Computed values

Compound & Case & Theory & Remark & Result \\
\hline
amorphous ternary oxide containing indium and gallium in a mole ratio of 2 to 1 & In atom (bonded to 5 O; 2.89 Å from the defect) at interstitial H (charge -1; as H on metal; nearest metals In at 1.8 Å, In at 1.9 Å, In at 2.9 Å, In at 3.0 Å and Ga at 3.7 Å) & LAK on r2SCAN geometries & such values missed their lab check, which had only other elements; a learned potential made the glass; usually not the lowest form at this charge; the sign means little, as η is near 1 & quadrupole coupling constant C_Q of ¹¹⁵In -332 MHz \\
amorphous 5:1:3 indium-gallium-zinc oxide & In atom (with a share of the trapped electrons; neighbours O at 2.10, 2.24, 2.25 and 2.33 Å; nearest metal Zn at 2.58 Å; 2.61 Å from the defect) at interstitial H (charge -1; as a hydroxyl; nearest metals In at 2.5 Å, In at 2.6 Å, In at 2.6 Å, Ga at 2.7 Å and Zn at 3.0 Å) & r²SCAN & such values missed their lab check, which had only other elements; a learned potential made the glass; it may ionize in a larger cell; metals trap two of the electrons, and in HSE06 such forms are almost never as stable as charge +1 & quadrupole coupling constant C_Q of ¹¹⁵In 217 MHz; quadrupolar asymmetry parameter ηQ 0.67 \\
amorphous ternary oxide containing indium and zinc in a mole ratio of 1 to 3 & In atom (bonded to 4 O at 2.04 to 2.08 Å), quenched structure 5, no defects & r²SCAN & such values missed their lab check, which had only other elements; a learned potential made the glass & quadrupole coupling constant C_Q of ¹¹⁵In -202 MHz; quadrupolar asymmetry parameter ηQ 0.84 \\
amorphous 3:1:1 indium-gallium-zinc oxide & In atom (bonded to 5 O; 3.13 Å from the defect) at interstitial H (charge +1; as a hydroxyl; nearest metals Zn at 2.3 Å, Zn at 2.5 Å, In at 2.6 Å, In at 2.8 Å and In at 2.8 Å) & r²SCAN & such values missed their lab check, which had only other elements; a learned potential made the glass; includes a lasting rearrangement of the glass & quadrupole coupling constant C_Q of ¹¹⁵In 282 MHz; quadrupolar asymmetry parameter ηQ 0.84 \\
amorphous In-Ga-Zn oxide (In:Ga:Zn = 3:2:1) & In atom (bonded to 6 O; 3.11 Å from the defect) at an O vacancy (charge +2; the missing O was bonded to 2 In and 1 Ga; nearest metals Ga at 2.3 Å, In at 2.5 Å, In at 2.6 Å, Zn at 2.9 Å and In at 3.1 Å) & r²SCAN & such values missed their lab check, which had only other elements; a learned potential made the glass & quadrupole coupling constant C_Q of ¹¹⁵In -357 MHz; quadrupolar asymmetry parameter ηQ 0.53 \\
amorphous InGaZnO4 of low density (5.53 g/cm³) & In atom (with a share of the trapped electrons; neighbours O at 2.22, 2.23 and 2.26 Å; H at 1.82 Å; nearest metal In at 2.84 Å; 1.82 Å from the defect) at an O vacancy with one H 2.5 Å away (charge -1; as H on metal; the missing O was bonded to 4 In; the metals nearest to the vacant site are In at 1.9 Å, In at 2.0 Å, In at 2.5 Å, In at 2.7 Å and Ga at 3.6 Å) & r²SCAN & such values missed their lab check, which had only other elements; a learned potential made the glass; metals trap two of the electrons, and in HSE06 such forms are almost never as stable as charge +1; includes a lasting rearrangement of the glass & quadrupole coupling constant C_Q of ¹¹⁵In -336 MHz; quadrupolar asymmetry parameter ηQ 0.34 \\
amorphous In2O3 & In atom (bonded to 6 O at 2.08 to 2.38 Å), defect-free, quenched sample 6 & HSE06 on r2SCAN geometries & such values missed their lab check, which had only other elements; a learned potential made the glass & quadrupole coupling constant C_Q of ¹¹⁵In -262 MHz \\
amorphous ternary oxide containing indium and zinc in a mole ratio of 1 to 2 & In atom (bonded to 6 O; 3.98 Å from the defect) at an O vacancy (charge +2; the missing O was bonded to 2 In and 1 Zn; nearest metals In at 2.1 Å, Zn at 2.2 Å, In at 2.3 Å, Zn at 2.6 Å and Zn at 3.2 Å) & r²SCAN & such values missed their lab check, which had only other elements; a learned potential made the glass & quadrupole coupling constant C_Q of ¹¹⁵In -155 MHz; quadrupolar asymmetry parameter ηQ 0.47 \\
amorphous In-Ga-Zn oxide (In:Ga:Zn = 10:1:1) & In atom (bonded to 5 O at 2.10 to 2.21 Å) (the higher in coupling of 2 such), defect-free, quenched sample 7 & r²SCAN & such values missed their lab check, which had only other elements; a learned potential made the glass & quadrupole coupling constant C_Q of ¹¹⁵In 269 MHz; quadrupolar asymmetry parameter ηQ 0.33 \\
amorphous In-Ga-Zn oxide (In:Ga:Zn = 3:1:2) & In atom (bonded to 5 O and 1 H; to 6 O without the defect; 2.04 Å from the defect) at an O vacancy holding one H (charge +1; as H on metal; the missing O was bonded to 1 In and 2 Zn; nearest metals Zn at 1.9 Å, Zn at 2.0 Å, In at 2.1 Å, In at 3.3 Å and Ga at 3.4 Å) & LAK on r2SCAN geometries & such values missed their lab check, which had only other elements; a learned potential made the glass; the sign means little, as η is near 1 & quadrupole coupling constant C_Q of ¹¹⁵In 48 MHz \\
amorphous In-Ga-Zn oxide (In:Ga:Zn = 2:1:1) & In atom (bonded to 6 O; 3.81 Å from the defect) at an O vacancy holding two H (charge 0; as two H on metals; the missing O was bonded to 1 In, 2 Ga and 1 Zn; nearest metals Ga at 1.7 Å, Zn at 1.8 Å, In at 2.2 Å, Ga at 3.1 Å and In at 3.7 Å) & HSE06 on r2SCAN geometries & such values missed their lab check, which had only other elements; a learned potential made the glass & quadrupole coupling constant C_Q of ¹¹⁵In -155 MHz \\
amorphous In-Ga-Zn oxide (In:Ga:Zn = 2:1:2) & In atom (bonded to 6 O; 3.86 Å from the defect) at interstitial H (charge -1; as a hydroxyl; nearest metals Zn at 2.6 Å, Zn at 2.7 Å, In at 2.7 Å, Ga at 3.0 Å and Zn at 3.2 Å) & LAK on r2SCAN geometries & such values missed their lab check, which had only other elements; a learned potential made the glass; it may ionize in a larger cell; metals trap two of the electrons, and in HSE06 such forms are almost never as stable as charge +1; includes a lasting rearrangement of the glass & quadrupole coupling constant C_Q of ¹¹⁵In 118 MHz \\